DFT results

inward migration of atomic oxygen at the (111) surface of palladium, 1.7 O/nm², most stable site at depth ≤ 2.15 Å → most stable site at 2.15–4.3 Å depth | rev-vdW-DF2 (remark: not checked against measurements; not the effective barrier, as the route passes a lower minimum that would trap the atom) | ETS − EIS without zero-point energy: 1.11 eV
outward P diffusion at TaSi₂(101̄2) (Si-terminated), 1.0 P/nm², most stable site at 2.15–4.3 Å depth → most stable site at depth ≤ 2.15 Å | r²SCAN+rVV10 on rescaled rev-vdW-DF2 geometries (remark: not checked against measurements; metastable, as a structure with a displaced host atom lies over 1 eV lower; a lower route may have been missed; the saddle leads to a state with a displaced host atom; not the effective barrier, as the route passes a lower minimum that would trap the atom) | ETS − EIS without zero-point energy: 0.23 eV
outward diffusion of N at the Si/Ti-terminated C54-TiSi2(131) surface, axes a < b < c, the most weakly bound atom of an adsorbed layer of 5.4 N atoms/nm² (4 per cell), with the others left on the surface, from its most stable site up to 2.15 Å deep to that on the surface | RPBE on rescaled rev-vdW-DF2 geometries (remark: not checked against measurements; metastable, as a structure with a displaced host atom lies lower; a lower route may have been missed; not the effective barrier, as the route passes a lower minimum that would trap the atom) | ETS − EIS without zero-point energy: 0.04 eV
inward diffusion of H at the TiN(100) surface, most weakly bound H adatom at a coverage of 9.8 atoms/nm² (7 per cell), the rest remaining adsorbed, from its most stable surface site to its most stable subsurface site within 2.15 Å of the surface | rev-vdW-DF2 (remark: not checked against measurements; metastable, as a structure with two adatoms bonded lies lower; the saddle leads to a state with another adatom moved; not the effective barrier, as the route passes a lower minimum that would trap the atom) | ETS − EIS without zero-point energy: 1.62 eV
outward Cl diffusion at IrSi(011) (Si-terminated), axis order b < a < c, 1.3 nm⁻² of Cl, most stable site (depth ≤ 2.15 Å) to most stable surface site | r²SCAN+rVV10 on rescaled rev-vdW-DF2 geometries (remark: not checked against measurements; a host atom moved far off its site; metastable, as a structure with a displaced host atom lies over 1 eV lower; a whole plane shifted sideways, so it may depend on the slab's size; a lower minimum on the inner side makes the barrier from there higher; the saddle leads to a state with a displaced host atom; not the effective barrier, as the route passes a lower minimum that would trap the atom) | ETS − EIS without zero-point energy: 0.47 eV
outward F diffusion at NiAl(100) (Al-terminated), 10.6 F/nm² adlayer (7 per cell), initial state: weakest-bound atom at its most stable site up to 2.15 Å deep, final state: at its most stable surface site, others adsorbed throughout | r²SCAN+rVV10 on rescaled rev-vdW-DF2 geometries (remark: not checked against measurements; the saddle leads to a state with a displaced host atom; not the effective barrier, as the route passes a lower minimum that would trap the atom) | ETS − EIS without zero-point energy: 0.07 eV
N ingress at the Si-terminated (112) face of MoSi₂ (tetragonal), initial state: most stable subsurface site down to 2.15 Å, final state: most stable site 2.15–4.3 Å deep, moving atom: the most weakly adsorbed of 4 N per cell (4.8 nm⁻²), others remain adsorbed | r²SCAN+rVV10 on rescaled rev-vdW-DF2 geometries (remark: not checked against measurements; not the effective barrier, as the route passes a lower minimum that would trap the atom) | ETS − EIS without zero-point energy: 1.92 eV
migration of the P atom deeper into NbSi₂ at its Si-terminated (101̄2) surface, 1.0 P/nm², most stable site at depth ≤ 2.15 Å → most stable site at 2.15–4.3 Å depth | BEEF-vdW on rescaled rev-vdW-DF2 geometries (remark: not checked against measurements; a host atom moved far off its site; metastable, as a structure with a displaced host atom lies over 1 eV lower; the saddle leads to a state with a displaced host atom; not the effective barrier, as the route passes a lower minimum that would trap the atom) | ETS − EIS without zero-point energy: 0.23 eV